Simulation summary

C7H5Br2NO2 (P-1, No. 2) was studied in RS-DDH, where its calculated Eg equals 4.9 eV. the V-Cu compound VCu7 (Fm-3m, No. 225) was studied in PBEsol, where its net magnetic moment μ equals 0.4 μB per atom.